{"formula": "orthorhombic antimony triselenide", "sg": "Pnma", "case": "Re_Sb, Wyckoff 4c, CN = 5 (Se), d_avg = 2.84 Å", "xc": "HSE06", "remark": "this charge state isn't settled", "closest rhenium–selenium distance, charge state +4 [Å]": 2.23, "displacement of Re from the lattice site in charge state +4 [Å]": 0.76, "closest rhenium–selenium distance, charge state +3 [Å]": 2.23, "displacement of Re from the lattice site in charge state +3 [Å]": 0.83, "closest rhenium–selenium distance, charge state +1 [Å]": 2.37, "displacement of Re from the lattice site in charge state +1 [Å]": 0.42}